DFT results

| formula | space group | system | method | remark | result |
|---|---|---|---|---|---|
| amorphous HfO2 between TiN(001) electrodes with 5.2 more O per nm² | - | O atom (bonded to 1 Al at 1.76 Å and 2 Hf at 2.03 to 2.08 Å; bonded to the added Al; 4.0 Å into the amorphous HfO2 from the electrode's outer plane) at Al on Hf's site (3.1 Å into the amorphous HfO2 from the electrode's outer plane) in a stack | r²SCAN ΔSCF | atoms' shifts narrowly missed their lab check; one small model of the interface; the stack has a lower, rebuilt form; includes a wider rearrangement of the stack; the oxide's binding energies are probably too high | O 1s binding energy relative to the Fermi level, calibrated to one measured line 529.66 eV |
| non-crystalline In–Ga–Zn oxide with [In]:[Ga]:[Zn] = 1:3:6 | - | Zn atom (bonded to 5 O; 3.66 Å from the defect) at interstitial H (charge -1; as H on metal; nearest metals Zn at 1.7 Å, Zn at 1.7 Å, Ga at 2.6 Å, Zn at 2.7 Å and Ga at 3.0 Å) | DFT (r2SCAN) | such values missed their lab check; a learned potential made the glass; usually not the lowest form at this charge | ⁶⁷Zn quadrupole coupling constant (C_Q) -20.6 MHz; quadrupole asymmetry parameter η 0.34 |
| Al3Sc | Pm-3m | free-standing 0.71 nm thick (111) film, 3 atomic layers, with 3.5 F atoms/nm² adsorbed in an ordered layer on the top face, 300 K, current along [10-1] | RPBE on rescaled r²SCAN geometries | not checked against measurements | width-normalised ballistic conductance for a chemical potential shift of -0.2 eV 3.58 G₀/nm; width-normalised ballistic conductance for a chemical potential shift of -0.1 eV 2.42 G₀/nm; width-normalised ballistic conductance for a chemical potential shift of +0.1 eV 3.54 G₀/nm; width-normalised ballistic conductance for a chemical potential shift of +0.2 eV 3.44 G₀/nm |
| a-Si3N4 with 4.3 NH2/nm² and 4.3 NH/nm² | - | reaction [CHO2]* + Ru(tmm)(CO)3 → [CHO2]Ru(tmm)(CO)2* + CO (Ru(tmm)(CO)3 = tricarbonyl(trimethylenemethane)ruthenium) at a full inhibitor layer of HCOOH (bound by HCOOH + NH2* → CHO2* + NH3; 4.3 per nm²), less one molecule per cell,, A = 1.16 nm², P = 10 Pa | transition-state theory on rev-vdW-DF2//r²SCAN+rVV10 | not checked against measurements; its edge-sharing tetrahedra may be unusually reactive; one patch of a glass that a learned potential made; the slab has a lower form; with estimated vibrations | lg(r_net / s⁻¹) per site, competing pathways excluded, T = 150 °C -13.8; lg(r_net / s⁻¹) per site, competing pathways excluded, T = 250 °C -11.2; lg(r_net / s⁻¹) per site, competing pathways excluded, T = 350 °C -9.4 |
| the gas-phase reaction InCl3 + H2S → InCl2(SH) + HCl | - | - | PBE0-D3(BJ) | not checked against measurements; the saddle lies below the separated products; the barrier from the reactants' complex may be much higher | enthalpy of activation, ΔH‡, at T = 298 K for a single step, with separated reactants as the zero of enthalpy -15.3 kJ mol⁻¹; activation entropy at 298 K and 1 bar for a single step, relative to separated reactants -143 J/(mol K) |
| the gas-phase dissociation Hdmae⁺ → CH2NMe2 + CH2OH⁺ | - | parent molecule: 2-dimethylaminoethanol | ωB97M-V//ωB97X-D3(BJ) | not checked against measurements | ΔE of dissociation at 0 K 3.22 eV |
| GaF3(01-12) at its fivefold site | - | reaction Ga* + 3 F* + 3 HCOOH(g) → Ga vacancy + Ga(HCOO)3(g) + 3 HF(g) at a top Ga atom (originally bonded to 5 F), in-plane supercell area: 2.01 nm2 | ωB97M-V//r²SCAN+rVV10 | r2SCAN+rVV10 missed its lab check on which materials etch | overall reaction energy, normalised to the number of atoms removed 3.90 eV |
| amorphous SiO2 with 4.1 OH/nm² | - | (benzene)(1,3-cyclohexadiene)ruthenium adsorbed, 1.45 nm² periodic slab model | rev-vdW-DF2//r²SCAN+rVV10 | not checked against measurements; one patch of a glass that a learned potential made; the slab has a lower form | adsorption energy of the intact molecule, negative when bound -0.96 eV |
| monoclinic hafnium oxide | P21/c | C at an interstitial site (C(i)), total magnetic moment 0 μB for q = +2 and 1 μB for q = +1 | HISS | such values missed their lab check | full width at half maximum of the emission band at 0 K for electron capture at charge +2 0.55 eV |
| clean ruthenium (0001) surface | - | reaction [C6H17N2Si]* + Ta(NMe2)5 → NMe2* + [C6H17N2Si]Ta(NMe2)4* (Ta(NMe2)5 = pentakis(dimethylamido)tantalum) at a full inhibitor layer of bis(dimethylamino)dimethylsilane (bound by SiMe2(NMe2)2 → SiC6H17N2* + ½ H2; 1.9 per nm²), A = 1.57 nm², P = 10 Pa | transition-state theory on optB88-vdW//r²SCAN+rVV10 | not checked against measurements; from a constrained structure, not a true saddle; with estimated vibrations | log10 of the rate constant from the adsorbed state in s⁻¹ at 250 °C -22.4 |
| amorphous In-Ga-O with In:Ga = 1:2 | - | O atom (neighbours Ga at 1.97 Å (which has 4 O), Ga at 2.02 Å (5 O), In at 2.17 Å (6 O), Ga at 2.24 Å (4 O); 2.66 Å from the defect) at an O vacancy (charge +1; the missing O was bonded to 3 Ga; nearest metals Ga at 1.6 Å, Ga at 1.9 Å, Ga at 2.2 Å, In at 3.2 Å and Ga at 3.7 Å) | LAK on r²SCAN geometries | not checked against measurements; a learned potential made the glass; this form is never the stable one in HSE06 | one-third of the trace of the ¹⁷O hyperfine tensor -117 MHz; smallest-magnitude principal component of the oxygen-17 hyperfine interaction -98.0 MHz; ¹⁷O hyperfine coupling Ayy (intermediate-magnitude principal value) -99.0 MHz; principal ¹⁷O hyperfine coupling constant of largest magnitude -156 MHz |
| MoI3/Mo(111) | - | - | rev-vdW-DF2 | this method missed its lab check on binding energies | adsorption free energy in the harmonic approximation at 200 °C and 10 Pa -7.07 eV; adsorption free energy in the harmonic approximation at 300 °C and 10 Pa -6.77 eV; adsorption free energy in the harmonic approximation at 400 °C and 10 Pa -6.48 eV |
| SiH3SiH on the Si-terminated (111) surface of CoSi2 | - | - | rev-vdW-DF2 | - | minimum adsorbate–surface Si–Co distance 2.30 Å; minimum Si-Si bond length between adsorbate and surface 2.37 Å; longest Si-H bond length in the adsorbate 1.50 Å; silicon–silicon bond length in the adsorbate 2.35 Å |
| (CH3)3CNH on the Si-terminated (110) surface of Mo5Si3 | - | - | optB88-vdW//rev-vdW-DF2 | the same calculation in rev-vdW-DF2 missed its lab check | energy of formation from CH4(g), NH3(g) and H2(g) 1.13 eV |
| Gd-doped wurtzite Ga0.75Sc0.25N with Gd on 2.08% of cation sites | - | 0 GPa, Ga35Sc12GdN48 quasirandom supercell, single configuration | hybrid DFT (HSE06) | the same calculation in r2SCAN+rVV10 missed its lab check | ε∞,⊥ 5.36; ε∞ (E ∥ c) 5.48 |
| amorphous In-Zn-O with In:Zn = 1:3 | - | Zn atom (bonded to 4 O; 3.96 Å from the defect) at interstitial H (charge -1; as H on metal; nearest metals Zn at 1.7 Å, Zn at 1.8 Å, Zn at 2.5 Å, Zn at 2.6 Å and Zn at 3.0 Å) | LAK on r²SCAN geometries | such values missed their lab check; a learned potential made the glass; usually not the lowest form at this charge; includes a lasting rearrangement of the glass | ⁶⁷Zn quadrupole coupling constant (C_Q) -16.3 MHz |
| reaction Al(CH3)2Cl* → Al(CH3)Cl* + CH3* on Al/Co-terminated CoAl(110) precovered with 1.9 (EtCp) per nm² | - | periodic surface cell of 1.6 square nanometres | optB88-vdW//rev-vdW-DF2 | the same calculation in rev-vdW-DF2 missed its lab check on clean surfaces' barriers; the clean surface's value is doubtful; the clean surface's cell may differ in width | change in transition-state energy from the clean surface, with both energies relative to the gas 0.06 eV |
| dissociation of adsorbed HN(CH3)2 into adsorbed CH3NHCH2 and an adsorbed H atom on Ni-terminated δ-Ni2Si(100) (axes b < a < c) | - | - | rev-vdW-DF2 | not checked against measurements | energy change of the surface reaction, each species adsorbed on its own 0.52 eV |
| the gas-phase oxidative addition Ru(C2H5)Cp(CO) + CH3OH → RuH(C2H5)(CH3O)Cp(CO) | - | - | transition-state theory with Eckart tunneling on PBE0-D3(BJ)//ωB97X-D3(BJ) | the same calculation in ωB97M-V missed its lab check on rates; may be far slower at low pressure | log₁₀ of the rate coefficient in cm³ molecule⁻¹ s⁻¹ at 100 °C in the high-pressure limit -27.6; log₁₀ of the rate coefficient in cm³ molecule⁻¹ s⁻¹ at 200 °C in the high-pressure limit -24.9; log₁₀ of the rate coefficient in cm³ molecule⁻¹ s⁻¹ at 300 °C in the high-pressure limit -23.1; log₁₀ of the rate coefficient in cm³ molecule⁻¹ s⁻¹ at 400 °C in the high-pressure limit -21.8 |
| gaseous W(CO)4(OH2)⁻ | - | doublet, anion of: aquatetracarbonyltungsten | ωB97X-D3(BJ) | - | largest carbon–tungsten–oxygen bond angle 179 deg |
| one Pd atom on a free-standing 1H-TaS2 sheet with an isolated Ta vacancy | - | adatom at its adsorption site, supercell with 47 sheet atoms | rev-vdW-DF2 | - | φ on the metal-atom side 5.82 eV |
| amorphous InGaZnO4 | - | O atom (bonded to 1 In, 1 Ga and 2 Zn; 2.79 Å from the defect) at interstitial H (charge -1; as a hydroxyl; nearest metals Zn at 2.5 Å, Ga at 2.6 Å, Ga at 2.6 Å, Zn at 2.7 Å and In at 3.0 Å) | LAK on r²SCAN geometries | such values missed their lab check; a learned potential made the glass; it may ionize in a larger cell; metals trap two of the electrons, and in HSE06 such forms are almost never as stable as charge +1; includes a lasting rearrangement of the glass | ¹⁷O quadrupole coupling C_Q (eQV_zz/h) -2.54 MHz |
| gaseous triethoxyborane (B(OEt)3) | - | C atom (bonded to 3 H and C; one of 3 alike), isolated molecule | PBEsol ΔSCF on r²SCAN+rVV10 geometries | - | C 1s core-electron binding energy (CEBE) relative to vacuum after calibration to a single measured line 290.53 eV; C 1s binding energy shift relative to C bonded to 4 H in gas-phase CH4 -0.31 eV |
| LaF3(0001) | - | reaction La* + 3 F* + HCl(g) → La vacancy + LaF2Cl(g) + HF(g) at a top La atom (originally bonded to 9 F), 1.33 nm² cell | r²SCAN+rVV10 | this method missed its lab check on which materials etch | overall reaction energy, normalised to the number of atoms removed 6.30 eV |
| O2_i molecule in a-In-Ga-Zn-O at an In:Ga:Zn atomic ratio of 2:1:3 | - | at a site beside a void where it rests at charge 0 as a triplet O2 molecule, with O bonded to Zn at 2.29 Å, and O bonded to In at 2.55 Å | DFT (r2SCAN) | a learned potential made the glass; not checked against measurements, and a related check on crystals missed; one site in one model; includes a lasting rearrangement of the glass | (0/2−) CTL below the CBM 0.82 eV; (−/2−) CTL below the CBM 0.84 eV |
| diamond cubic silicon | Fd-3m | Al–Al complex (AlSi–AlSi), lowest-energy structure taken separately for each charge | DFT (r2SCAN) | the pair may not be bound; one charge would lose its carrier to a band | (−/2−) CTL above the VBM 0.83 eV; linear pressure coefficient of ε(-1/-2) − E_VBM -2 meV/GPa; ∂(E_CBM − ε(-1/-2))/∂P -15 meV/GPa |
| the reaction MoF4* → MoF3* + F* on Mo/N-terminated β-Mo2N(001) | - | - | r²SCAN+rVV10//rev-vdW-DF2 | this method puts whole depositions too far uphill; may include the slab's own magnetism | energy change of the surface reaction, each species adsorbed on its own 0.55 eV |
| niobium (Nb) | Im-3m | pure shear stress on the (123) plane in the [-1-11] direction | DFT (r2SCAN) | - | length of the most stretched Nb–Nb bond at 0% shear strain 3.303 Å; length of the most stretched Nb–Nb bond at 1.4% shear strain 3.310 Å |
| the gas-phase reaction HN(CH3)2 + SiF(OSiH3)3 → HF + Si(OSiH3)3(N(CH3)2) | - | second reactant: a molecular model of a fluoride; surface modeled: silica | ωB97M-V//ωB97X-D3(BJ) | not checked against measurements; the saddle lies below the separated products | enthalpy of the singlet transition state relative to the separated reactants at 298 K 51.1 kJ mol⁻¹ |
| P42/nmc tetragonal HfO2, Sr on 6.25% of cation sites, compensating O vacancies on 3.12% of O sites | - | lattice-matched to the polar phase's (111) plane under 0% biaxial strain, own minimum-energy orientation, cation disorder from a single Hf30Sr2O62 SQS | r²SCAN+rVV10 | not checked against measurements; the tetragonal cell is distorted, and is tetragonal only on average | mean optical dielectric constant 4.63 |
| lone titanium (Ti) atom on free-standing pristine graphene, lattice stretched 4% in both in-plane directions | - | where the atom settles on the sheet | r²SCAN+rVV10 | - | Bader effective charge of Ti, positive for electron loss 1.24 e; shortest Ti-C distance 2.28 Å |
| isolated slab with 4 metal-atom layers built from bulk P42/nmc ZrO2 in the (001) orientation | - | planes indexed in a 3.6 Å × 3.6 Å × 5.2 Å cell, no surface passivation, after in-plane cell relaxation, using pre-relaxation areas | r²SCAN+rVV10 | not checked against measurements; the film left that phase as it relaxed, and what it became depends on the search | effective co-ordination number of cation layer 1, counting inwards from each face and averaging the two 5.1; effective co-ordination number of cation layer 2, counting inwards from each face and averaging the two 6.1 |